DFT results

[transition-state theory on rev-vdW-DF2//r2SCAN+rVV10] a-SiO₂ (4.1 OH/nm²), dicarbonyl(cyclopentadienyl)cobalt adsorbed, surface cell area 1.45 nm² (remark: not checked against measurements; one patch of a glass that a learned potential made; the slab has a lower form): molecular desorption activation energy from the local Arrhenius slope at 250 °C = 0.70 eV, log10 of the rate coefficient for molecular desorption in s⁻¹ at 150 °C = 9.1, log10 of the rate coefficient for molecular desorption in s⁻¹ at 250 °C = 10.7, log10 of the rate coefficient for molecular desorption in s⁻¹ at 350 °C = 11.8, log10 of the rate coefficient for molecular desorption in s⁻¹ at 450 °C = 12.5